Computed values

r2SCAN gives pirquitasite (silver zinc tin sulfide) (#82) a G-modulus of 17 GPa and an elastic modulus (E) of 47 GPa.
r²SCAN, with HSE06's ε∞ gives Gd2ZrO5 (Cmcm) a maximum zone-center phonon frequency with LO-TO splitting of 758 cm-1 and a largest principal refractive index of 1.90.